Calculated properties

formula & space group & case & theory & remark & enthalpy of formation [eV atom⁻¹] & observed \\
\hline
orthorhombic InS & Pnnm & - & PBE+D4 & doubtful: it includes the strain energy of another functional's geometry & -0.62 & formation enthalpy -33 kcal/mol (298 K) \\
ScAlN$_2$ & P4/mmm & - & PET-OMAD-S (machine-learned potential) & - & -1.57 & - \\
GeSiO$_4$ & Cmmm & - & r2SCAN & doubtful: it includes the strain energy of another functional's geometry & -2.35 & - \\
Na$_2$LiGa$_3$S$_3$Se$_3$ & P31m & - & rSCAN & doubtful: it includes the strain energy of another functional's geometry & -0.93 & - \\
Ta$_3$Co$_8$Al & C2/m & - & PBE & - & -0.30 & - \\
Co$_2$PtAl & I4/mmm & - & PET-OMat-S (machine-learned potential) & - & -0.36 & - \\
MoWSi$_2$O$_8$ & Immm & - & PBEsol & - & -2.35 & - \\
Sc2GeSiO7 & Cm & - & SevenNet-l3i5 (machine-learned potential) & - & -2.85 & - \\
LaTi$_2$BiO$_6$ & Pmm2 & - & PBEsol & - & -2.76 & - \\
MgZnPI & P3m1 & - & PBE & doubtful: it includes the strain energy of another functional's geometry & -0.47 & - \\
TiNb$_2$N$_3$ & Cmcm & - & r2SCAN & - & -1.47 & - \\
IrCoGeSi & P2$_1$ & - & SevenNet-l3i5 (machine-learned potential) & - & -0.42 & - \\
W$_2$MoS$_5$Se & Cm & - & PBE & doubtful: it includes the strain energy of another functional's geometry & -0.82 & - \\
Sb4Se5S & - & sheet & PBE+D3 & - & -0.17 & - \\
HfZrSn$_2$Se$_8$ & C2 & - & PET-OMat-S+D3(BJ) (machine-learned potential) & - & -0.60 & - \\
MnP-type NiSi & Pnma & - & r2SCAN & - & -0.48 & formation enthalpy -89.9 kJ/mol (298 K) \\
Sc$_4$In$_2$AlGaN$_8$ & Fmm2 & - & MACE-MPA-0 (machine-learned potential) & - & -1.01 & - \\
Li3Ag2F5 & Immm & - & vdW-DF & - & -2.33 & - \\
Ta$_3$Ge$_4$Si$_2$ & C2 & - & PET-OMat-S (machine-learned potential) & - & -0.29 & - \\
Mg$_3$SSe$_2$ & P$\bar{3}$m1 & - & PBEsol & - & -1.33 & - \\
orthorhombic perovskite SrHfO$_3$ & Pnma & - & PBE & doubtful: it includes the strain energy of another functional's geometry & -3.44 & formation enthalpy -426.26 kcal/mol (298 K) \\
PtNiSi & P3m1 & - & PBE & - & -0.53 & - \\
Sc3In2N5 & Immm & - & MACE-MPA-0 (machine-learned potential) & - & -1.05 & - \\
CsRbW4O12 & F-43m & - & PBE & doubtful: it includes the strain energy of another functional's geometry & -2.15 & - \\